DFT results

nickel tin antimonide (Ni10SnSb) (space group C2/m, #12) by LAK (remark: doubtful: it includes the strain energy of another functional's geometry) → formation energy 0.1 eV per atom
TiNbCu3Al3 (space group P4mm) by r²SCAN+rVV10+SOC → computed band gap 0.0 eV
Ti2Cu5Pd (space group I4/mmm) by DFT (r2SCAN) → density 8.032 g/cm³, mean distance to the nearest neighbour 2.620 Å, lattice constant a 5.241 Å, lattice constant c 7.827 Å, mean distance from Pd to its 12 nearest neighbours 2.670 Å, mean distance from Cu to its 12 nearest neighbours 2.670 Å
WC-type hafnium monosulfide, +2.4% biaxial strain in (11-20), no Poisson relaxation by DFT-PBEsol → density of states within about 0.2 eV of the Fermi level 0.064 states/eV per atom, energy relative to the unstrained cell 22.29 meV/atom, mean in-plane stress, positive in tension 8.511 GPa